According to r²SCAN, HgCd4STe4 (R3m) (remark: without LO-TO splitting) has a highest zone-center phonon of 265 cm-1.